Simulation summary

We ran MACE-MPA-0 (machine-learned potential) on β-W and found that its bulk modulus is 292 GPa. Experimentally, W (Im-3m) has a bulk modulus of 323.2 GPa (300 K).

When Rb2GeH5F (I4mm) is calculated with r²SCAN, the bulk modulus is 19 GPa.

When trigonal C6Mo3Ti2W (P-3m1, trigonal) is calculated with PET-OMAD-S (machine-learned potential), the bulk modulus is 295 GPa.

When tetragonal CaCoPtSi2 (I-4m2, tetragonal) is calculated with HSE06 (remark: doubtful), the bulk modulus is 105 GPa.

We ran HSE06 on La6InSe8 (Fm-3m) and found that its bulk modulus is 61 GPa.

When tetragonal CdFe2Ti (P4/mmm, tetragonal) is calculated with rVV10 (remark: doubtful), the bulk modulus is 138 GPa.

We ran PET-OMAD-S (machine-learned potential) on tetragonal BaCl3Rb (P4/mbm, tetragonal) and found that its bulk modulus is 19 GPa.

When Sc2PSe (Pmmn) is calculated with HSE06, the bulk modulus is 95 GPa.

We ran MACE-MPA-0 (machine-learned potential) on PdIn2 (I4/mcm) and found that its bulk modulus is 67 GPa.

When trigonal Nb4W5 (P-3m1, trigonal) is calculated with GGA-PBEsol, the bulk modulus is 256 GPa.

We ran PET-OMAD-S (machine-learned potential) on hexagonal Ru2YZn3 (P6/mmm, hexagonal) and found that its bulk modulus is 137 GPa.

We ran MACE-MPA-0 (machine-learned potential) on monoclinic AgPd (P21/m, monoclinic) (at the lattice parameters of AuAg) and found that its bulk modulus is 71 GPa.